First-principles data

With r²SCAN + SOC, we obtain for TiSnSb in Fddd (r2SCAN structure, axes a < b < c) a ballistic conductance per unit area across the (001) plane of 0.273 ×10¹⁵ S/m², a ballistic conductance per unit area across the (100) plane of 0.352 ×10¹⁵ S/m², a ballistic conductance per unit area across the (010) plane of 0.366 ×10¹⁵ S/m², a ballistic conductance per unit area across the (110) plane of 0.364 ×10¹⁵ S/m², a ballistic conductance per unit area across the (101) plane of 0.350 ×10¹⁵ S/m² and a ballistic conductance per unit area across the (011) plane of 0.356 ×10¹⁵ S/m².

With LAK, we obtain for B33 nitinol in #63 (r2SCAN structure, axes a < c < b) a ballistic conductance per unit area across the (111) plane of 0.411 ×10¹⁵ S/m².

With TASK, we obtain for LaCu2 in P6/mmm (remark: not checked against measurements) a ballistic conductance per unit area across the (0001) plane of 0.515 ×10¹⁵ S/m², a ballistic conductance per unit area across the (10-10) plane of 0.687 ×10¹⁵ S/m², a ballistic conductance per unit area across the (11-20) plane of 0.713 ×10¹⁵ S/m², a ballistic conductance per unit area across the (10-11) plane of 0.647 ×10¹⁵ S/m² and an average Sharvin conductance per unit area over all plane orientations of 0.661 ×10¹⁵ S/m².

Calculations on orthorhombic AlYGe in #63 (r2SCAN structure, axes a < c < b) with LAK yield a ballistic conductance per unit area across the (001) plane of 0.338 ×10¹⁵ S/m², a ballistic conductance per unit area across the (100) plane of 0.459 ×10¹⁵ S/m², a ballistic conductance per unit area across the (010) plane of 0.273 ×10¹⁵ S/m², a ballistic conductance per unit area across the (110) plane of 0.439 ×10¹⁵ S/m², a ballistic conductance per unit area across the (101) plane of 0.411 ×10¹⁵ S/m² and a ballistic conductance per unit area across the (011) plane of 0.331 ×10¹⁵ S/m².

With LAK, we obtain for A15 AuZr3 in #223 (r2SCAN structure) a ballistic conductance per unit area across the (001) plane of 0.479 ×10¹⁵ S/m², a ballistic conductance per unit area across the (110) plane of 0.511 ×10¹⁵ S/m² and a ballistic conductance per unit area across the (111) plane of 0.526 ×10¹⁵ S/m².

Calculations on orthorhombic IrTiGe in #62 (r2SCAN structure, axes b < a < c) with PBEsol yield a ballistic conductance per unit area across the (111) plane of 0.416 ×10¹⁵ S/m².

Calculations on orthorhombic OsLuB2 in #62 (r2SCAN structure, axes b < a < c) with PBEsol yield a ballistic conductance per unit area across the (111) plane of 0.252 ×10¹⁵ S/m².

Calculations on antiperovskite InNi3N (r2SCAN structure) with PBEsol yield a ballistic conductance per unit area across the (001) plane of 0.359 ×10¹⁵ S/m², a ballistic conductance per unit area across the (110) plane of 0.375 ×10¹⁵ S/m² and a ballistic conductance per unit area across the (111) plane of 0.388 ×10¹⁵ S/m².

With r²SCAN + SOC, we obtain for LuPtAs in P63/mmc (r2SCAN structure) a ballistic conductance per unit area across the (0001) plane of 0.344 ×10¹⁵ S/m², a ballistic conductance per unit area across the (10-10) plane of 0.184 ×10¹⁵ S/m², a ballistic conductance per unit area across the (11-20) plane of 0.178 ×10¹⁵ S/m² and a ballistic conductance per unit area across the (10-11) plane of 0.212 ×10¹⁵ S/m².

Calculations on B2 CdCa in #221 (r2SCAN structure) with HSE06 yield a ballistic conductance per unit area across the (001) plane of 0.625 ×10¹⁵ S/m², a ballistic conductance per unit area across the (110) plane of 0.738 ×10¹⁵ S/m² and a ballistic conductance per unit area across the (111) plane of 0.795 ×10¹⁵ S/m².

With LAK, we obtain for orthorhombic PdHfSi in #62 (r2SCAN structure, axes b < a < c) (remark: its Fermi surface is small, so slight doping could change this greatly) a ballistic conductance per unit area across the (001) plane of 0.0366 ×10¹⁵ S/m², a ballistic conductance per unit area across the (100) plane of 0.0413 ×10¹⁵ S/m², a ballistic conductance per unit area across the (010) plane of 0.0529 ×10¹⁵ S/m², a ballistic conductance per unit area across the (110) plane of 0.0516 ×10¹⁵ S/m², a ballistic conductance per unit area across the (101) plane of 0.0388 ×10¹⁵ S/m² and a ballistic conductance per unit area across the (011) plane of 0.0501 ×10¹⁵ S/m².

Calculations on fluorite-type scandium dihydride (r2SCAN structure) with r2SCAN yield a ballistic conductance per unit area across the (001) plane of 0.543 ×10¹⁵ S/m², a ballistic conductance per unit area across the (110) plane of 0.587 ×10¹⁵ S/m² and a ballistic conductance per unit area across the (111) plane of 0.621 ×10¹⁵ S/m².

Calculations on orthorhombic Nb4B3C2 in #63 (r2SCAN structure, axes c < a < b) with LAK yield a ballistic conductance per unit area across the (111) plane of 0.416 ×10¹⁵ S/m².

With LAK, we obtain for C15 ZrMo2 in Fd-3m (remark: not checked against measurements) a ballistic conductance per unit area across the (001) plane of 0.607 ×10¹⁵ S/m², a ballistic conductance per unit area across the (110) plane of 0.614 ×10¹⁵ S/m², a ballistic conductance per unit area across the (111) plane of 0.599 ×10¹⁵ S/m² and an average Sharvin conductance per unit area over all plane orientations of 0.612 ×10¹⁵ S/m².

With LAK, we obtain for orthorhombic OsSc3C4 in #71 (r2SCAN structure, axes a < b < c) a ballistic conductance per unit area across the (111) plane of 0.445 ×10¹⁵ S/m².

Calculations on body-centered cubic magnesium with HSE06 (remark: not checked against measurements; the lattice has imaginary phonons at 295 K in one or more functionals) yield a ballistic conductance per unit area across the (001) plane of 0.844 ×10¹⁵ S/m², a ballistic conductance per unit area across the (110) plane of 0.863 ×10¹⁵ S/m², a ballistic conductance per unit area across the (111) plane of 0.873 ×10¹⁵ S/m² and an average Sharvin conductance per unit area over all plane orientations of 0.866 ×10¹⁵ S/m².

With r²SCAN + SOC, we obtain for tetragonal SnPd5P in #123 (r2SCAN structure) a ballistic conductance per unit area across the (001) plane of 0.523 ×10¹⁵ S/m², a ballistic conductance per unit area across the (100) plane of 0.485 ×10¹⁵ S/m², a ballistic conductance per unit area across the (110) plane of 0.549 ×10¹⁵ S/m², a ballistic conductance per unit area across the (101) plane of 0.512 ×10¹⁵ S/m² and a ballistic conductance per unit area across the (111) plane of 0.533 ×10¹⁵ S/m².

With LAK, we obtain for L11 CuPt (remark: not checked against measurements) a ballistic conductance per unit area across the (0001) plane of 0.496 ×10¹⁵ S/m², a ballistic conductance per unit area across the (10-10) plane of 1.00 ×10¹⁵ S/m², a ballistic conductance per unit area across the (11-20) plane of 1.04 ×10¹⁵ S/m², a ballistic conductance per unit area across the (10-11) plane of 1.01 ×10¹⁵ S/m² and an average Sharvin conductance per unit area over all plane orientations of 0.905 ×10¹⁵ S/m².

With HSE06, we obtain for D019 YAl3 in #194 (r2SCAN structure) a ballistic conductance per unit area across the (0001) plane of 0.572 ×10¹⁵ S/m², a ballistic conductance per unit area across the (10-10) plane of 0.311 ×10¹⁵ S/m², a ballistic conductance per unit area across the (11-20) plane of 0.319 ×10¹⁵ S/m² and a ballistic conductance per unit area across the (10-11) plane of 0.490 ×10¹⁵ S/m².

Calculations on orthorhombic SnNiY in #62 (r2SCAN structure, axes b < a < c) with HSE06 yield a ballistic conductance per unit area across the (111) plane of 0.472 ×10¹⁵ S/m².

With HSE06, we obtain for cubic In3Mg in #221 (r2SCAN structure) a ballistic conductance per unit area across the (001) plane of 0.787 ×10¹⁵ S/m², a ballistic conductance per unit area across the (110) plane of 0.801 ×10¹⁵ S/m² and a ballistic conductance per unit area across the (111) plane of 0.784 ×10¹⁵ S/m².

With PBEsol, we obtain for Heusler Zn2AuAg (r2SCAN structure) a ballistic conductance per unit area across the (001) plane of 0.888 ×10¹⁵ S/m², a ballistic conductance per unit area across the (110) plane of 0.868 ×10¹⁵ S/m² and a ballistic conductance per unit area across the (111) plane of 0.899 ×10¹⁵ S/m².

With r2SCAN, we obtain for orthorhombic RuNbP in #62 (r2SCAN structure, axes b < a < c) a ballistic conductance per unit area across the (001) plane of 0.136 ×10¹⁵ S/m², a ballistic conductance per unit area across the (100) plane of 0.190 ×10¹⁵ S/m², a ballistic conductance per unit area across the (010) plane of 0.207 ×10¹⁵ S/m², a ballistic conductance per unit area across the (110) plane of 0.211 ×10¹⁵ S/m², a ballistic conductance per unit area across the (101) plane of 0.172 ×10¹⁵ S/m² and a ballistic conductance per unit area across the (011) plane of 0.198 ×10¹⁵ S/m².

With r2SCAN, we obtain for orthorhombic RuMo2B2 in #58 (r2SCAN structure, axes c < a < b) a ballistic conductance per unit area across the (111) plane of 0.706 ×10¹⁵ S/m².

Calculations on cubic AlY in #221 (r2SCAN structure) with r²SCAN + SOC yield a ballistic conductance per unit area across the (001) plane of 0.322 ×10¹⁵ S/m², a ballistic conductance per unit area across the (110) plane of 0.330 ×10¹⁵ S/m² and a ballistic conductance per unit area across the (111) plane of 0.327 ×10¹⁵ S/m².

Calculations on orthorhombic chromium tetraboride in #71 (r2SCAN structure, axes a < b < c) with HSE06 (remark: the lattice has imaginary phonons at 295 K in one or more functionals) yield a ballistic conductance per unit area across the (111) plane of 0.119 ×10¹⁵ S/m².

With r2SCAN, we obtain for orthorhombic SnPdLa in #62 (r2SCAN structure, axes b < a < c) a ballistic conductance per unit area across the (111) plane of 0.400 ×10¹⁵ S/m².

Calculations on orthorhombic Cd2PdSr in #63 (r2SCAN structure, axes a < c < b) with PBEsol yield a ballistic conductance per unit area across the (111) plane of 0.519 ×10¹⁵ S/m².

With TASK, we obtain for orthorhombic Pd2Ta in #71 (remark: not checked against measurements) a ballistic conductance per unit area across the (001) plane of 0.501 ×10¹⁵ S/m², a ballistic conductance per unit area across the (100) plane of 0.897 ×10¹⁵ S/m², a ballistic conductance per unit area across the (010) plane of 0.882 ×10¹⁵ S/m², a ballistic conductance per unit area across the (110) plane of 0.883 ×10¹⁵ S/m², a ballistic conductance per unit area across the (101) plane of 0.885 ×10¹⁵ S/m² and a ballistic conductance per unit area across the (011) plane of 0.832 ×10¹⁵ S/m².

With LAK, we obtain for orthorhombic In2PtCa in #63 (r2SCAN structure, axes a < c < b) a ballistic conductance per unit area across the (001) plane of 0.559 ×10¹⁵ S/m², a ballistic conductance per unit area across the (100) plane of 0.500 ×10¹⁵ S/m², a ballistic conductance per unit area across the (010) plane of 0.363 ×10¹⁵ S/m², a ballistic conductance per unit area across the (110) plane of 0.485 ×10¹⁵ S/m², a ballistic conductance per unit area across the (101) plane of 0.507 ×10¹⁵ S/m² and a ballistic conductance per unit area across the (011) plane of 0.523 ×10¹⁵ S/m².

Calculations on cubic CuPt7 in #225 with HSE06 (remark: not checked against measurements; this method has a lower state, which isn't used) yield a ballistic conductance per unit area across the (001) plane of 1.34 ×10¹⁵ S/m², a ballistic conductance per unit area across the (110) plane of 1.34 ×10¹⁵ S/m², a ballistic conductance per unit area across the (111) plane of 1.27 ×10¹⁵ S/m² and an average Sharvin conductance per unit area over all plane orientations of 1.34 ×10¹⁵ S/m².

Calculations on orthorhombic NiYC2 in #38 (r2SCAN structure, axes a < b < c) with r2SCAN (remark: the lattice has imaginary phonons at 295 K in one or more functionals) yield a ballistic conductance per unit area across the (001) plane of 0.186 ×10¹⁵ S/m², a ballistic conductance per unit area across the (100) plane of 0.573 ×10¹⁵ S/m², a ballistic conductance per unit area across the (010) plane of 0.277 ×10¹⁵ S/m², a ballistic conductance per unit area across the (110) plane of 0.458 ×10¹⁵ S/m², a ballistic conductance per unit area across the (101) plane of 0.498 ×10¹⁵ S/m² and a ballistic conductance per unit area across the (011) plane of 0.246 ×10¹⁵ S/m².